A vacancy–B defect pair (V_N–B_Si) in beta-silicon nitride (Cs geometry, charge q = 0) was studied in HSE06 at r²SCAN's lattice, where its mean distance from B to 3 N neighbours (for the defect's B) equals 1.489 Å.
the reaction 1/2 [RhCl(CO)2]2(g) + 1/4 N2H4(g) → Rh(s) + 2 CO(g) + 1/4 N2(g) + HCl(g) was studied in ωB97M(2) with measured sublimation enthalpies (remark: the same calculation in ωB97M-V missed its lab check), where its reaction enthalpy at 298 K equals 0.86 eV.
Within rev-vdW-DF2//r²SCAN+rVV10, MoOCl4 adsorbed on H-terminated Si(100)-(2×1) with one H per dimer atom (coverage 0.85 per nm², reacted: split into MoCl4 (on H) and O (on Si), 1 Mo-O bond opened) (remark: not checked against measurements; other products may be lower) is found to have a reactive adsorption energy from the gas (negative if exothermic) of -1.64 eV.
Within r2SCAN, a C dopant on an O site (C_O) in beta-gallium(III) oxide in C2/m, monoclinic (charge +4, at a 4-fold site of Ga and a 3-fold site of O, C1 symmetry, local vibrational mode: the 3rd highest of 3 found about its light atoms, mostly of atoms other than the defect's C) (remark: its lab check passed, but had no case like this; further local modes may be missing) is found to have a harmonic wavenumber of 1075 cm-1 and a harmonic wavenumber (80-site cell, one k-point) of 1073 cm-1.